Crystal & Space group & Case & Theory & Remark & Result \\
\hline
Pb₄SnS₃Se₂ & Imm2, orthorhombic & - & EV93 & doubtful & relative permittivity εr (electronic contribution, averaged over directions) 16.00; static refractive index n(0) averaged over directions 4.000 \\
Li₅CuO₄ & P1̄, triclinic & (100) facet, 6.6 Å film & PBEsol+DMFT & - & largest persistent d-electron local moment in the paramagnet 0.000 μB; largest instantaneous d-shell magnetic moment 0.812 μB \\